First-principles data

formula	system	functional	remark	result
gaseous Ru(CO)(PH3)⁻	anion of: carbonyl(phosphine)ruthenium	ωB97M-V//ωB97X-D3(BJ)	-	ground-state spin multiplicity (2S + 1) 2
gaseous MoCl3(NH2)	name: amidotrichloromolybdenum	ωB97M-V//ωB97X-D3(BJ)	-	ground-state spin multiplicity (2S + 1) 3
gaseous WOCl	name: chlorooxotungsten	ωB97M-V//ωB97X-D3(BJ)	-	ground-state spin multiplicity (2S + 1) 4
gaseous Cu(acac)2	acac: acetylacetonato	ωB97M-V//PBE0-D3(BJ)	-	ground-state multiplicity 2
gaseous FeBr(CO)2⁻	anion of: bromodicarbonyliron	ωB97M-V//ωB97X-D3(BJ)	spin-contaminated	ground-state spin multiplicity (2S + 1) 3
gaseous RhF2Cl⁻	anion of: chlorodifluororhodium	ωB97M-V//ωB97X-D3(BJ)	a ground state's spin is unsure	ground-state spin multiplicity (2S + 1) 2
gaseous MnMe(CO)3⁺	cation of: tricarbonyl(methyl)manganese	ωB97M-V//ωB97X-D3(BJ)	a ground state's spin is unsure	ground-state spin multiplicity (2S + 1) 6
gaseous [VBr4]2	-	ωB97M-V//PBE0-D3(BJ)	a ground state's spin is unsure	ground-state multiplicity 3
gaseous RuH2(CO)	name: carbonyldihydridoruthenium	ωB97M-V//ωB97X-D3(BJ)	-	ground-state spin multiplicity (2S + 1) 1
gaseous MoMe3⁺	cation of: trimethylmolybdenum	ωB97M-V//ωB97X-D3(BJ)	-	ground-state spin multiplicity (2S + 1) 3
gaseous MnCl(CO)2⁻	anion of: dicarbonylchloromanganese	ωB97M-V//ωB97X-D3(BJ)	a ground state's spin is unsure; spin-contaminated	ground-state spin multiplicity (2S + 1) 4
gaseous InMe(nPr)⁺	cation of: methyl(propyl)indium	ωB97M-V//ωB97X-D3(BJ)	-	ground-state spin multiplicity (2S + 1) 1
gaseous ScI2	-	ωB97M-V//PBE0-D3(BJ)	-	ground-state multiplicity 2
gaseous Co(dmap)3	dmap: 1-dimethylamino-2-propoxo	ωB97M-V//PBE0-D3(BJ)	a ground state's spin is unsure	ground-state multiplicity 3
gaseous Hf(MeCp)2⁻	anion of: bis(methylcyclopentadienyl)hafnium	ωB97M-V//ωB97X-D3(BJ)	more diffuse functions might bind the anion more	ground-state spin multiplicity (2S + 1) 4
gaseous LaCl	-	ωB97M-V//PBE0-D3(BJ)	spin-contaminated; a ground state's spin is unsure	ground-state multiplicity 1
gaseous Ta(NtBu)F2⁺	cation of: (tert-butylimido)difluorotantalum	ωB97M-V//ωB97X-D3(BJ)	-	ground-state spin multiplicity (2S + 1) 1
gaseous SiF(NH3)⁻	in loosely held pieces, anion of: amminefluorosilicon	ωB97M-V//ωB97X-D3(BJ)	-	ground-state spin multiplicity (2S + 1) 3
gaseous ZnI	-	ωB97M-V//PBE0-D3(BJ)	-	ground-state multiplicity 2
gaseous WCl3Br	name: bromotrichlorotungsten	ωB97M-V//ωB97X-D3(BJ)	-	ground-state spin multiplicity (2S + 1) 3
gaseous TiOF⁻	anion of: fluorooxotitanium	ωB97M-V//ωB97X-D3(BJ)	a ground state's spin is unsure	ground-state spin multiplicity (2S + 1) 3
gaseous IrHBr2	-	ωB97M-V//PBE0-D3(BJ)	-	ground-state multiplicity 3
gaseous NiCl2(NMe3)	-	ωB97M-V//PBE0-D3(BJ)	-	ground-state multiplicity 3
gaseous TaCl3(OMe)⁻	anion of: trichloro(methoxo)tantalum	ωB97M-V//ωB97X-D3(BJ)	spin-contaminated	ground-state spin multiplicity (2S + 1) 1
gaseous V(NEtMe)3⁺	rearranged, cation of: tris(ethylmethylamido)vanadium	ωB97M-V//ωB97X-D3(BJ)	-	ground-state spin multiplicity (2S + 1) 2
gaseous Fe(CO)4(NH3)⁺	cation of: amminetetracarbonyliron	ωB97M-V//ωB97X-D3(BJ)	-	ground-state spin multiplicity (2S + 1) 2
gaseous MoCp(CO)(NO)	-	ωB97M-V//ωB97X-V	-	spin multiplicity of the ground state 1
gaseous RuCl2Br⁺	cation of: bromodichlororuthenium	ωB97M-V//ωB97X-D3(BJ)	a ground state's spin is unsure	ground-state spin multiplicity (2S + 1) 3
gaseous Ta(NtBu)(NH2)⁻	anion of: amido(tert-butylimido)tantalum	ωB97M-V//ωB97X-D3(BJ)	-	ground-state spin multiplicity (2S + 1) 2
gaseous Mo(NtBu)Cl2⁻	anion of: (tert-butylimido)dichloromolybdenum	ωB97M-V//ωB97X-D3(BJ)	a ground state's spin is unsure	ground-state spin multiplicity (2S + 1) 2
gaseous PtOBr⁺	cation of: bromooxoplatinum	ωB97M-V//ωB97X-D3(BJ)	-	ground-state spin multiplicity (2S + 1) 3
gaseous RuHF2	name: difluorohydridoruthenium	ωB97M-V//ωB97X-D3(BJ)	-	ground-state spin multiplicity (2S + 1) 4